Simulation summary

Li3AlVS4 (P21/m); r2SCAN+rVV10; crystal density: 2.45 g/cm3; cohesion energy: 4.22 eV per atom
CaO<sub>2</sub> (calcium peroxide) (I4/mcm); r2SCAN meta-GGA; crystal density: 3.50 g/cm3; energy relative to competing phases: 115 meV atom⁻¹; cohesion energy: 4.63 eV per atom [experiment: CaO2 (I4/mmm): density 3.23 g/cm³]